* gas-phase reaction InMe2(NHMe) → InMe2 + NHMe: PBE0-D3(BJ) In-N bond length to the leaving ligand in the reactant 2.027 Å, summed Wiberg-Mayer bond order to the departing ligand 0.96, relaxed force constant (1/compliance constant) of the scissile bond 281 N/m, total Bader charge of the departing ligand in the reactant complex -0.57 e, bond snapping energy (electronic, unrelaxed fragments) 297 kJ/mol
* gas-phase reaction InCl3(NHMe2) → InCl3 + HNMe2: PBE0-D3(BJ) In-N bond length to the leaving ligand in the reactant 2.271 Å, summed Wiberg-Mayer bond order to the departing ligand 0.39, relaxed force constant (1/compliance constant) of the scissile bond 111 N/m, total Bader charge of the departing ligand in the reactant complex 0.16 e, bond snapping energy (electronic, unrelaxed fragments) 170 kJ/mol
* gas-phase reaction In(iPr-fmd)3 → In(iPr-fmd)2 + iPr-fmd, iPr-fmd: N,N'-diisopropylformamidinato: PBE0-D3(BJ) In-N bond length to the leaving ligand in the reactant 2.261 Å, summed Wiberg-Mayer bond order to the departing ligand 0.85, total Bader charge of the departing ligand in the reactant complex -0.61 e, bond snapping energy (electronic, unrelaxed fragments) 365 kJ/mol
* gas-phase reaction In(NH2)2(NMe2) → In(NH2)(NMe2) + NH2: PBE0-D3(BJ) In-N bond length to the leaving ligand in the reactant 2.028 Å, summed Wiberg-Mayer bond order to the departing ligand 0.91, relaxed force constant (1/compliance constant) of the scissile bond 239 N/m, total Bader charge of the departing ligand in the reactant complex -0.53 e, bond snapping energy (electronic, unrelaxed fragments) 305 kJ/mol
* gas-phase reaction InBr3(NHMe2) → InBr3 + HNMe2: PBE0-D3(BJ) In-N bond length to the leaving ligand in the reactant 2.281 Å, summed Wiberg-Mayer bond order to the departing ligand 0.39, relaxed force constant (1/compliance constant) of the scissile bond 105 N/m, total Bader charge of the departing ligand in the reactant complex 0.16 e, bond snapping energy (electronic, unrelaxed fragments) 161 kJ/mol
* gas-phase reaction In(NMe2)2(OH) → In(NMe2)(OH) + NMe2: PBE0-D3(BJ) In-N bond length to the leaving ligand in the reactant 2.013 Å, summed Wiberg-Mayer bond order to the departing ligand 0.87, relaxed force constant (1/compliance constant) of the scissile bond 250 N/m, total Bader charge of the departing ligand in the reactant complex -0.52 e, bond snapping energy (electronic, unrelaxed fragments) 223 kJ/mol
* the gas-phase reaction InMe2(NHiPr) → InMe2 + NHiPr: PBE0-D3(BJ) In-N bond length to the leaving ligand in the reactant 2.027 Å, summed Wiberg-Mayer bond order to the departing ligand 0.96, relaxed force constant (1/compliance constant) of the scissile bond 279 N/m, total Bader charge of the departing ligand in the reactant complex -0.57 e, bond snapping energy (electronic, unrelaxed fragments) 303 kJ/mol
* gas-phase reaction InMe3(NMe3) → InMe3 + NMe3: PBE0-D3(BJ) In-N bond length to the leaving ligand in the reactant 2.434 Å, summed Wiberg-Mayer bond order to the departing ligand 0.30, relaxed force constant (1/compliance constant) of the scissile bond 57 N/m, total Bader charge of the departing ligand in the reactant complex 0.09 e, bond snapping energy (electronic, unrelaxed fragments) 93 kJ/mol
* gas-phase reaction InMe2(NEtMe) → InMe2 + NEtMe: PBE0-D3(BJ) In-N bond length to the leaving ligand in the reactant 2.036 Å, summed Wiberg-Mayer bond order to the departing ligand 0.92, relaxed force constant (1/compliance constant) of the scissile bond 271 N/m, total Bader charge of the departing ligand in the reactant complex -0.56 e, bond snapping energy (electronic, unrelaxed fragments) 275 kJ/mol
* the gas-phase reaction InMe2(NiPr2) → InMe2 + NiPr2: PBE0-D3(BJ) In-N bond length to the leaving ligand in the reactant 2.040 Å, summed Wiberg-Mayer bond order to the departing ligand 0.94, relaxed force constant (1/compliance constant) of the scissile bond 264 N/m, total Bader charge of the departing ligand in the reactant complex -0.55 e, bond snapping energy (electronic, unrelaxed fragments) 276 kJ/mol